Computed values

## AlAs/AlGaAs (Al content 56.25%) heterojunction (substrate: GaAs(110))
HSE06 + SOC results
electron barrier from the first layer into the second: 0.226 eV
hole barrier from the first layer into the second: -0.252 eV
theoretical first layer's gap: 1.969 eV
theoretical second layer's gap: 1.943 eV

## InGaN (In content 6.25%)/AlGaN (Al content 43.75%) heterojunction (substrate: GaN(0001))
HSE06 + SOC results
electron barrier from the first layer into the second: 0.668 eV
theoretical first layer's gap: 2.962 eV
theoretical second layer's gap: 4.003 eV

## LaInO3/BaZrO3 heterojunction (substrate: BaZrO3(001))
a dielectric-dependent hybrid + SOC results
remark: this method failed a lab check: barrier for electrons
electron barrier from the first layer into the second: 0.236 eV

## Hg0.375Cd0.125Mg0.5S/GaPSb (Sb content 25%) heterojunction (substrate: MgS0.875Se0.125(110))
HSE06 + SOC results
remark: this method failed a lab check: barrier for electrons
electron barrier from the first layer into the second: 0.701 eV

## InAsSb (Sb content 87.5%)/InSb heterojunction (substrate: InSb(001))
HSE06 + SOC results
remark: a layer has next to no gap
electron barrier from the first layer into the second: 0.180 eV
hole barrier from the first layer into the second: -0.007 eV
theoretical first layer's gap: -0.097 eV
theoretical second layer's gap: 0.077 eV

## InAs/GaAsSb (Sb content 68.75%) heterojunction (substrate: InAs(001))
HSE06 + SOC results
electron barrier from the first layer into the second: 0.553 eV
hole barrier from the first layer into the second: -0.500 eV
theoretical first layer's gap: 0.300 eV
theoretical second layer's gap: 0.353 eV

## β-(Al0.25Ga0.75)2O3/β-AlIn0.5Ga0.5O3 heterojunction (substrate: β-Al0.25In0.25Ga1.5O3(010))
a dielectric-dependent hybrid + SOC results
electron barrier from the first layer into the second: -0.357 eV
theoretical first layer's gap: 5.315 eV
theoretical second layer's gap: 5.118 eV

## Hg0.5Zn0.3125Mg0.1875Te/Hg0.5Cd0.5S0.125Te0.875 heterojunction (substrate: CdTe(110))
HSE06 + SOC results
electron barrier from the first layer into the second: -0.300 eV
hole barrier from the first layer into the second: -0.077 eV
theoretical first layer's gap: 0.667 eV
theoretical second layer's gap: 0.290 eV

## Ge/In0.5625Ga0.4375P0.875Sb0.125 heterojunction (substrate: GaAs(110))
HSE06 + SOC results
remark: this method failed a lab check: barrier for electrons
electron barrier from the first layer into the second: 0.141 eV

## In0.375Al0.625Sb/In0.4375Ga0.5625Sb on In0.4375Ga0.5625Sb(001)
HSE06 + SOC results
electron barrier from the first layer into the second: -0.717 eV
hole barrier from the first layer into the second: -0.276 eV
theoretical first layer's gap: 1.229 eV
theoretical second layer's gap: 0.236 eV

## β-Al0.25In0.25Ga1.5O3/β-Al0.5In0.5GaO3 on β-Al0.5In0.5GaO3(−201)
a dielectric-dependent hybrid + SOC results
electron barrier from the first layer into the second: 0.124 eV
theoretical first layer's gap: 4.794 eV
theoretical second layer's gap: 4.688 eV

## InGaAs (In content 56.25%)/InGaAs (In content 31.25%) heterojunction (substrate: InP(001))
HSE06 + SOC results
electron barrier from the first layer into the second: 0.047 eV
hole barrier from the first layer into the second: -0.059 eV
theoretical first layer's gap: 0.601 eV
theoretical second layer's gap: 0.589 eV